Formula, Symmetry, Case, Functional, Remark, Result
BaSrBi2NiTe2O12, "R3, rhombohedral", -, SevenNet-l3i5 (machine-learned potential), -, incompressibility 77 GPa
Zr2Co2Ni, "Immm, orthorhombic", -, r2SCAN, -, volume 14.9 Å³ per atom
Ba3Au3Ag2, "P2_1/m, monoclinic", "In dopant on an Ag site, 1 in 8", r2SCAN, -, unit-cell parameter a 4.821 angstrom; unit-cell edge length b 16.76 angstrom; lattice constant c 6.436 angstrom; average distance from the dopant site to its 10 nearest neighbors 3.302 angstrom; lattice volume change on a per-atom basis -0.008 %
MgHOF, "Pnma, orthorhombic", "P dopant on an O site, 1 in 8", r2SCAN, doubtful, calculated largest gap near E_F 1.781 eV